Simulation summary

manganese platinum iridium oxide MnPtIrO$_{6}$ (P$\bar{3}$1c, no. 163) by r2SCAN meta-GGA => ⟨μ$_{spin}$(Mn)⟩ within atomic spheres 3.76 μB
La-Ag-Al compound La$_{2}$Ag$_{3}$Al (Fmmm, no. 69) by r2SCAN meta-GGA => width of the energy range where the principal components of Re ε differ in sign 0.00 eV, mean interband ε″ (800–2500 nm) 37
yttrium rhodium arsenide YRhAs (P2$_{1}$/m, no. 11) by r2SCAN meta-GGA => nearest-neighbour Rh–As distance 2.50 Å, nearest-neighbour Y–As distance 2.85 Å
yttrium magnesium sulfide Y$_{2}$MgS$_{3}$ (I4/mmm, no. 139) by r2SCAN meta-GGA => unscreened intraband plasma energy 4.01 eV, lowest bare plasma energy over all polarisations 0.84 eV, lowest-energy plasmon 2.78 eV, extent of the optically clear region above the plasmon energy 1.12 eV, opaque-surface solar absorptance α$_{sol}$ 49 %, daylight transmittance of a 10 nm film 58 %